Computed values

Compound & System & Functional & Remark & ΔE$_{tot}$ w.r.t. the rutile-type phase [meV per formula unit] \\
\hline
α-PbO$_{2}$ phase of TiO$_{2}$ with 1 V substituting for Ti and 1 N for O per 16-formula-unit cell & most favorable arrangement found, no external stress & LDA & the same calculation in r2SCAN+rVV10 missed its lab check; these methods wrongly put other TiO2 phases below rutile; the α-PbO2-type cell's phonons weren't tested & -25.3 \\
anatase polymorph of TiO$_{2}$ doped substitutionally with 1 Lu (for Ti) and interstitially with 1 H per 16 formula units & most favorable arrangement found, no external stress & HSE06 on r2SCAN+rVV10 geometries & the same calculation in r2SCAN+rVV10 missed its lab check; the rutile cell can't hold a distortion that may lower it; these methods wrongly put other TiO2 phases below rutile & -79.8 \\